Within r²SCAN+rVV10, A15 Nb₃Ir is found to have an electronic density of states near the Fermi level (within about 0.4 eV) of 0.686 states/eV per atom.
Within DFT (r2SCAN), a Zn substitutional on Ga (ZnGa) in Sc₂Ni₄GaGe₃ (P4̄m2) (sublattice concentration 1/4) is found to have an electronic density of states near the Fermi level (within about 0.4 eV) of 0.592 states/eV per atom.
Within DFT (PBEsol), TaRhNi₂ (P4/mmm) is found to have an electronic density of states near the Fermi level (within about 0.4 eV) of 0.513 states/eV per atom, a Hill-averaged shear modulus GH of 127.4 GPa, a Hill-averaged Young's modulus of 328.4 GPa, a Voigt-Reuss-Hill Poisson ratio ν_VRH of 0.289, an isotropic aggregate VP of 5.730 km s⁻¹ and a polycrystalline transverse sound velocity of 3.120 km s⁻¹.
Li substituting for Pt in Pt3Al (Pm-3m) (1 in 24) was studied in DFT (r2SCAN), where its electronic density of states near the Fermi level (within about 0.4 eV) equals 0.533 states/eV per atom.
A neutral Pd-on-Sb antisite defect (PdSb) (10-fold site) in Sr₃Pd₄Sb₄ (Pmmm) (33 atoms/cell) was studied in DFT (PBEsol), where its electronic density of states near the Fermi level (within about 0.4 eV) equals 0.376 states/eV per atom.
A neutral Ga-on-Sb antisite defect (GaSb) in Y₈GaSb₃Te₄ (R3̄m) (32 atoms/cell) was studied in DFT (r2SCAN), where its electronic density of states near the Fermi level (within about 0.4 eV) equals 0.276 states/eV per atom.
Within DFT (PBEsol), Pt3Al4 (C2/m) is found to have an electronic density of states near the Fermi level (within about 0.4 eV) of 0.298 states/eV per atom.
Within HSE12s, Zn₃Al₂Si₃N₈ (Pm) is found to have an electronic density of states near the Fermi level (within about 0.4 eV) of 0.052 states/eV per atom.
Within GFN1-xTB (tight binding), GeSiC (Cm) is found to have an electronic density of states near the Fermi level (within about 0.4 eV) of 0.087 states/eV per atom.
A S substitutional on Sb (SSb) (8-fold site) in BaSnZnSb₂ (Cc) (sublattice concentration 1/12) was studied in hybrid DFT (HSE06) (remark: doubtful), where its electronic density of states near the Fermi level (within about 0.4 eV) equals 0.147 states/eV per atom.
Within rMGGAC, a neutral Ta vacancy (site 1 of 2) in NaBa2Ta3O9 (P-3m1) (30-atom cell) is found to have an electronic density of states near the Fermi level (within about 0.4 eV) of 0.405 states/eV per atom.
Within MS-PBEl, a neutral Zr-on-In antisite in Zr6PdIn (Pm-3) (32-atom cell) is found to have an electronic density of states near the Fermi level (within about 0.4 eV) of 1.150 states/eV per atom.